Simulation summary

compound, space group, theory, net magnetic moment μ [μ_B/atom]
TiPSe3, #148, DFT (r2SCAN), 0.21